Calculations on an O atom (bonded to 1 In, 1 Ga and 1 Zn; 3.24 Å from the defect) at interstitial H (charge -1; as a hydroxyl; nearest metals Zn at 2.6 Å, In at 2.7 Å, In at 2.7 Å, Ga at 3.0 Å and Ga at 3.3 Å) in low-density amorphous InGaZnO<sub>4</sub> (5.24 g/cm³) with r2SCAN (remark: such values missed their lab check; a learned potential made the glass; metals trap two of the electrons, and in HSE06 such forms are almost never as stable as charge +1; includes a lasting rearrangement of the glass) yield a C_Q(¹⁷O) of 4.85 MHz and an EFG tensor asymmetry of 0.73. Calculations on an O atom (bonded to 3 In and 1 Zn; 2.97 Å from the defect) at an O vacancy holding one H (charge +1; as H on metal; the missing O was bonded to 2 In and 1 Ga; nearest metals Ga at 1.7 Å, In at 2.2 Å, In at 2.3 Å, Zn at 2.7 Å and Zn at 3.5 Å) in non-crystalline In–Ga–Zn oxide with [In]:[Ga]:[Zn] = 4:2:3 with HSE06 on r2SCAN geometries (remark: such values missed their lab check; a learned potential made the glass) yield a C_Q(¹⁷O) of -2.54 MHz. Calculations on an O atom (bonded to 2 Ga and 1 Zn; to 1 In, 1 Ga and 2 Zn without the defect; 1.58 Å from the defect) at an O vacancy (charge +2; the missing O was bonded to 2 Ga and 1 Zn; nearest metals Ga at 1.7 Å, Zn at 1.9 Å, Ga at 1.9 Å, Zn at 3.3 Å and In at 3.3 Å) in non-crystalline In–Ga–Zn oxide with [In]:[Ga]:[Zn] = 1:1:2 with LAK on r2SCAN geometries (remark: such values missed their lab check; a learned potential made the glass; the structure isn't a minimum in HSE06; includes a lasting rearrangement of the glass) yield a C_Q(¹⁷O) of 4.31 MHz. With r2SCAN with semicore states, we obtain for an O atom (bonded to 1 In and 3 Zn at 1.92 to 2.22 Å) in non-crystalline In–Ga–Zn oxide with [In]:[Ga]:[Zn] = 3:1:1 (no defects, quench #2) (remark: such values missed their lab check; a learned potential made the glass) a C_Q(¹⁷O) of 1.40 MHz. Calculations on an O atom (bonded to 1 In and 2 Ga; 2.55 Å from the defect) at interstitial H (charge -1; as a hydroxyl; nearest metals Ga at 2.4 Å, In at 2.6 Å, Ga at 2.6 Å, In at 3.0 Å and Zn at 3.1 Å) in non-crystalline In–Ga–Zn oxide with [In]:[Ga]:[Zn] = 2:3:1 with r2SCAN (remark: such values missed their lab check; a learned potential made the glass; metals trap two of the electrons, and in HSE06 such forms are almost never as stable as charge +1) yield a C_Q(¹⁷O) of 5.36 MHz and an EFG tensor asymmetry of 0.32. With r2SCAN, we obtain for an O atom (bonded to 2 In and 1 Ga; 3.46 Å from the defect) at an O vacancy holding one H (charge +1; as H on metal; the missing O was bonded to 2 In, 1 Ga and 1 Zn; nearest metals In at 2.0 Å, In at 2.2 Å, Zn at 2.5 Å, Ga at 2.8 Å and Zn at 3.6 Å) in non-crystalline In–Ga–Zn oxide with [In]:[Ga]:[Zn] = 5:1:3 (remark: such values missed their lab check; a learned potential made the glass; the structure isn't a minimum in HSE06) a C_Q(¹⁷O) of 5.22 MHz and an EFG tensor asymmetry of 0.54. With LAK on r2SCAN geometries, we obtain for an O atom (bonded to 2 Ga and 1 Zn; 2.77 Å from the defect) at an O vacancy (charge 0; the missing O was bonded to 1 In and 2 Ga; nearest metals In at 1.1 Å, Ga at 1.5 Å, Ga at 3.2 Å, Ga at 3.3 Å and Ga at 3.4 Å) in non-crystalline In–Ga–Zn oxide with [In]:[Ga]:[Zn] = 1:4:1 (remark: such values missed their lab check; a learned potential made the glass; includes a lasting rearrangement of the glass) a C_Q(¹⁷O) of 5.60 MHz. Calculations on an O atom (bonded to 4 In; 2.74 Å from the defect) at an O vacancy holding one H (charge -1; as H on metal; the missing O was bonded to 4 In; nearest metals In at 1.8 Å, In at 2.0 Å, In at 2.6 Å, In at 2.8 Å and In at 3.4 Å) in non-crystalline In–Ga–Zn oxide with [In]:[Ga]:[Zn] = 4:1:1 with LAK on r2SCAN geometries (remark: such values missed their lab check; a learned potential made the glass; it may ionize in a larger cell; metals trap two of the electrons, and in HSE06 such forms are almost never as stable as charge +1) yield a C_Q(¹⁷O) of -3.30 MHz. Calculations on an O atom (bonded to 1 In and 2 Ga at 1.83 to 2.16 Å) in non-crystalline In–Ga–Zn oxide with [In]:[Ga]:[Zn] = 3:1:2 (no defects, quench #7) with r2SCAN (remark: such values missed their lab check; a learned potential made the glass) yield a C_Q(¹⁷O) of 5.41 MHz and an EFG tensor asymmetry of 0.28. Calculations on an O atom (bonded to 4 In at 2.14 to 2.32 Å) in non-crystalline In–Ga–Zn oxide with [In]:[Ga]:[Zn] = 10:1:1 (no defects, quench #2) with r2SCAN with semicore states (remark: such values missed their lab check; a learned potential made the glass) yield a C_Q(¹⁷O) of 2.38 MHz. With r2SCAN, we obtain for an O atom (neighbours Ga at 1.82 Å (which has 4 O), Ga at 1.86 Å (4 O), In at 2.16 Å (4 O); 2.82 Å from the defect) at interstitial H (charge -1; as H on metal; nearest metals In at 1.7 Å, Ga at 2.5 Å, Ga at 2.6 Å, Zn at 3.2 Å and Ga at 3.3 Å) in non-crystalline In–Ga–Zn oxide with [In]:[Ga]:[Zn] = 2:2:1 (remark: such values missed their lab check; a learned potential made the glass; usually not the lowest form at this charge; includes a lasting rearrangement of the glass) a C_Q(¹⁷O) of 5.68 MHz and an EFG tensor asymmetry of 0.44. With r2SCAN, we obtain for an O atom (bonded to 1 In and 3 Zn; 3.09 Å from the defect) at interstitial H (charge -1; as H on metal; nearest metals Zn at 1.6 Å, Zn at 1.9 Å, In at 2.7 Å, Zn at 2.9 Å and Zn at 2.9 Å) in amorphous In-Zn oxide (In:Zn = 1:3) (remark: such values missed their lab check; a learned potential made the glass; usually not the lowest form at this charge; includes a lasting rearrangement of the glass) a C_Q(¹⁷O) of 0.97 MHz and an EFG tensor asymmetry of 0.67. With r2SCAN, we obtain for an O atom (bonded to 3 In; 3.08 Å from the defect) at interstitial H (charge +1; as a hydroxyl; nearest metals In at 2.6 Å, Ga at 2.6 Å, In at 2.8 Å, In at 3.1 Å and In at 3.1 Å) in non-crystalline In–Ga–Zn oxide with [In]:[Ga]:[Zn] = 3:2:1 (remark: such values missed their lab check; a learned potential made the glass; includes a lasting rearrangement of the glass) a C_Q(¹⁷O) of 2.21 MHz and an EFG tensor asymmetry of 0.40. With r2SCAN with semicore states, we obtain for an O atom (bonded to 4 In at 2.07 to 2.39 Å) in non-crystalline In–Ga–Zn oxide with [In]:[Ga]:[Zn] = 2:1:1 (no defects, quench #2) (remark: such values missed their lab check; a learned potential made the glass) a C_Q(¹⁷O) of -4.28 MHz. With HSE06 on r2SCAN geometries, we obtain for an O atom (bonded to 1 In and 3 Zn; 3.61 Å from the defect) at an O vacancy holding two H (charge +2; as one H on metal and a hydroxyl; the missing O was bonded to 1 In and 3 Zn; nearest metals Zn at 1.9 Å, Zn at 2.2 Å, In at 2.3 Å, Zn at 2.8 Å and Zn at 3.1 Å) in indium zinc oxide (amorphous, 1 In per 5 Zn) (remark: such values missed their lab check; a learned potential made the glass; the sign means little, as η is near 1) a C_Q(¹⁷O) of 1.19 MHz.